Computed values

Task: estimate the DFT (r2SCAN) result for Be3 N4 Nb2 (P-3m1).
Answer: magnetic moment 0.00 μ_B/atom